Computed values

crystal	case	functional	remark	result
MoO$_{2}$Br$_{2}$* + SiCl$_{3}$* → MoO$_{2}$Br* + SiBrCl$_{3}$* on tetragonal MoSi$_{2}$(112) (Si termination)	-	r²SCAN+rVV10//rev-vdW-DF2	the same calculation in rev-vdW-DF2 missed its lab check; further bonds break past the saddle	activation barrier from the separately adsorbed reactants 0.95 eV
clean C54-TiSi$_{2}$(001)	reaction Ru(dmpd)2 → C14H21Ru* + H* (by C-H scission; Ru(dmpd)2 = bis(2,4-dimethylpentadienyl)ruthenium), in-plane cell area 1.57 nm²	r²SCAN+rVV10	this method missed its lab check on barriers; a higher saddle may lie on the way; crowded by its periodic images; includes a rearrangement of the surface; other bonds change too; the adsorbed molecule has a nearly broken bond; the slab has a lower form	activation barrier (from the adsorbed state) 1.31 eV